Formula	Functional	Remark	Result
P4/mmm NbIr(101) on P4/nmm LaOCl(001)	r2SCAN+rVV10	this method failed a lab check: work of separation	work of separation 0.646 J/m²
LiCl(100) [Fm-3m] on an InSe(0001) [P-6m2] substrate	r2SCAN+rVV10	-	work of separation 0.232 J/m²; shortest distance across 3.22 Å; interface dipole -0.0644 eV
BaF2(110) [Fm-3m] on a CuI(110) [F-43m] substrate	r2SCAN+rVV10	-	work of separation 0.404 J/m²; shortest distance across 2.09 Å; interface dipole -1.75 eV
Co(0001) [P63/mmc] on a NbN(10-10) [P-6m2] substrate	r2SCAN+rVV10	-	work of separation 2.86 J/m²; shortest distance across 1.91 Å; contact potential -0.391 eV
Pt(100) [Fm-3m] on a PtSn(10-10) [P63/mmc] substrate	r2SCAN+rVV10	-	work of separation 3.17 J/m²; shortest distance across 2.58 Å; contact potential 1.31 eV
Pm-3m Pd3Sn(111) on F-43m BAs(111)A, fit 3	r2SCAN+rVV10	this method failed a lab check: work of separation	work of separation 2.18 J/m²
TiS2(0001) [P-3m1] on an InF3(11-20) [R-3c] substrate, fit 3	r2SCAN+rVV10	-	work of separation 0.192 J/m²; shortest distance across 2.85 Å; interface dipole -0.297 eV
SrF2(111) [Fm-3m] on a SrZrO3(100) [Pm-3m] substrate, fit 3	r2SCAN+rVV10	-	work of separation 0.746 J/m²; shortest distance across 2.16 Å; interface dipole 0.0320 eV